Simulation summary

CsCu2I2Br (P21/m) by r²SCAN+rVV10 -> dNN(Cu–Br) 2.47 Å, dNN(Cu–I) 2.59 Å, dNN(Cs–I) 3.81 Å
RbPmMgBr6 (#163) by r²SCAN+rVV10 -> dNN(Mg–Br) 2.69 Å, dNN(Pm–Br) 2.87 Å, dNN(Rb–Br) 3.37 Å
CuZn6Ga2 (#71) by DFT (r2SCAN) -> dNN(Cu–Zn) 2.43 Å, dNN(Zn–Ga) 2.56 Å
TlSbCl4 (#14) by r²SCAN+rVV10 -> dNN(Sb–Cl) 2.40 Å, dNN(Tl–Cl) 3.16 Å
C13H12N2O4 (#4) by r²SCAN+rVV10 -> dNN(C–H) 1.08 Å, dNN(C–O) 1.22 Å, dNN(C–N) 1.32 Å, NN C–C separation 1.38 Å
RbTl3Ce2S6 (#12) by r²SCAN+rVV10 -> dNN(Ce–S) 2.53 Å, dNN(Tl–S) 2.96 Å, dNN(Rb–S) 3.19 Å
Y3Mg3CuAuZn (#174) by DFT (r2SCAN) -> dNN(Mg–Cu) 2.72 Å, dNN(Mg–Zn) 2.93 Å, dNN(Mg–Au) 2.95 Å, dNN(Y–Au) 3.03 Å
Ca2Co3Rh2B4 (#69) by DFT (r2SCAN) -> dNN(Co–B) 2.00 Å, dNN(Rh–B) 2.17 Å, dNN(Ca–B) 2.77 Å
RuSbO4 (#14) by DFT (r2SCAN) -> dNN(Sb–O) 2.00 Å, dNN(Ru–O) 2.01 Å
NaTlIrF6 (P-31c) by DFT (r2SCAN) -> dNN(Ir–F) 1.95 Å, dNN(Na–F) 2.31 Å, dNN(Tl–F) 2.77 Å
KCoH3 (#194) by DFT (r2SCAN) -> dNN(Co–H) 1.68 Å, dNN(K–H) 2.82 Å
Sr3MnFeO7 (#107) by r²SCAN+U -> dNN(Mn–O) 1.90 Å, dNN(Fe–O) 1.91 Å, dNN(Sr–O) 2.50 Å
cesium hexafluororhenate(IV) (#225) by DFT (r2SCAN) -> dNN(Re–F) 1.96 Å, dNN(Cs–F) 3.23 Å
HfPt4Al3 (#166) by DFT (r2SCAN) -> dNN(Pt–Al) 2.49 Å, dNN(Hf–Pt) 2.87 Å
Cs4VS4 (#137) by r²SCAN+rVV10 -> dNN(V–S) 2.23 Å, dNN(Cs–S) 3.52 Å
LiLaEuSe3 (#12) by r²SCAN+rVV10 -> dNN(Li–Se) 2.60 Å, dNN(La–Se) 2.94 Å, dNN(Eu–Se) 3.11 Å
VW2Mo (#225) by DFT (r2SCAN) -> dNN(V–W) 2.70 Å, dNN(W–Mo) 2.70 Å
Sc5ZrGa6 (Cmmm) by DFT (r2SCAN) -> dNN(Sc–Ga) 2.87 Å, dNN(Zr–Ga) 2.90 Å
Ba2CoF6 (P-1) by r²SCAN+U -> dNN(Co–F) 1.96 Å, dNN(Ba–F) 2.59 Å
Ti4RhGa3 (#123) by DFT (r2SCAN) -> dNN(Ti–Ga) 2.72 Å, dNN(Ti–Rh) 2.72 Å
BaPd2InGe (#129) by DFT (r2SCAN) -> dNN(Pd–Ge) 2.56 Å, dNN(Pd–In) 2.81 Å, dNN(Ba–Pd) 3.44 Å
Rb2Ag2PuTe4 (#12) by r²SCAN+rVV10 -> dNN(Ag–Te) 2.81 Å, dNN(Pu–Te) 3.07 Å, dNN(Rb–Te) 3.63 Å
Na4P4O12·4H2O (P-1) by DFT (r2SCAN) -> dNN(H–O) 0.97 Å, dNN(P–O) 1.48 Å, dNN(Na–O) 2.26 Å
LaFeRuGe2 (#119) by DFT (r2SCAN) -> dNN(Fe–Ge) 2.46 Å, dNN(Ru–Ge) 2.46 Å, dNN(La–Ge) 3.21 Å
Cs2CeS2Br2 (#139) by r²SCAN+rVV10 -> dNN(Ce–S) 2.66 Å, dNN(Ce–Br) 2.93 Å, dNN(Cs–Br) 3.63 Å
Ni2CrTi3(PO4)6 (#146) by r²SCAN+U -> dNN(P–O) 1.50 Å, dNN(Ti–O) 1.86 Å, dNN(Cr–O) 1.93 Å, dNN(Ni–O) 2.11 Å
KSb4F13 (#82) by DFT (r2SCAN) -> dNN(Sb–F) 1.95 Å, dNN(K–F) 2.67 Å
Ba3Ga8Sn3 (#12) by DFT (r2SCAN) -> NN Ga–Ga separation 2.71 Å, dNN(Ga–Sn) 2.81 Å, dNN(Ba–Ga) 3.32 Å
full-Heusler Ru2VGe by DFT (r2SCAN) -> dNN(Ru–Ge) 2.59 Å, dNN(Ru–V) 2.59 Å
La2RuPdN (#123) by DFT (r2SCAN) -> dNN(Ru–N) 1.90 Å, dNN(La–N) 2.62 Å, dNN(La–Pd) 3.24 Å
DyCu(TeO3)2Cl (#14) by r²SCAN+U -> dNN(Te–O) 1.87 Å, dNN(Cu–O) 1.91 Å, dNN(Dy–O) 2.31 Å, dNN(Cu–Cl) 2.65 Å
Li3Y2PaS6 (#12) by DFT (r2SCAN) -> dNN(Li–S) 2.70 Å, dNN(Pa–S) 2.75 Å, dNN(Y–S) 2.75 Å